NaCl-type cadmium telluride, (111) biaxial strain, ε = +0.75%
functional: HSE06
calculated band-gap energy: 0.00 eV
lab value: unstrained CdTe (zinc blende, F-43m): band gap 1.5 eV

Fe7Ni (space group P2/m)
functional: MACE-MPA-0 (machine-learned potential)
Hill-averaged shear modulus GH: 84.40 GPa
Hill Young's modulus EH: 221.0 GPa
Hill-averaged Poisson ratio: 0.309
longitudinal wave velocity of the polycrystalline aggregate: 6.226 km s⁻¹
aggregate shear-wave velocity VS: 3.272 km s⁻¹
elastic Debye temperature θD: 478.0 K

Ga4AlP2As3 (space group No. 44)
functional: r2SCAN
longest Ga–neighbour distance in the first coordination sphere: 2.442 Å

NdScOS2 (space group No. 129)
functional: MACE-MPA-0 (machine-learned potential)
bulk modulus B: 80 GPa

LiLu2NbO6 (space group P21/c), -1.6% biaxial strain in the (010) plane
functional: PBEsol
V/N: 11.2 Å^3/atom

W-Rh compound WRh3 (space group No. 221)
functional: PBEsol+DMFT
largest local d moment surviving at long times in the paramagnet: 0.073 μB
largest instantaneous d-shell moment m_inst: 1.276 μB
ratio of the quasiparticle effective mass to the band mass: 1.141

Ca2HgC3N6 (space group No. 12), using the Cd2HgC3N6 cell parameters
functional: HSE06
calculated minimum direct band gap: 3.253 eV

rubidium azide (space group No. 166)
functional: LDA
calculated band-gap energy: 3.97 eV